Simulation summary

When the third transition state in the aqueous cleavage of the Zn-O bond of Zn(OH)(H2O)2-OZn(OH)(H2O)2 (a cluster model of an oxide of In, Ga, Zn or Sn, such as IGZO or ITO) by two HF (3 further explicit waters, etchant at 1 mol/L, its parts already together, a path on which the metal first binds the new group; at this point: H transfer) is calculated with B3LYP-D4/C-PCM, the interatomic distance r(Zn-O) for the bond to the departing group is 2.080 Å and the imag. freq. (abs. value) is 476 cm⁻¹.